thermal ALD of Rh on Rh(111) from [RhCl(PF3)2]2, then chd, doses: 10 Pa for 2 s then 100 Pa for 10 s, with 5 s purges, chd: 1,3-cyclohexadiene by a mean-field microkinetic model on rev-vdW-DF2 (worse than guessing on published processes) (remark: this model missed its lab check; by-products leave only because the model's crowding weakens their binding; self-limited growth) -> net Rh loading per cycle at T = 100 °C 1.2 atoms/nm²